We ran DFT-PBEsol on FeNiPt8 [P2/m, no. 10] and found that its formation energy is -0.1 eV/atom.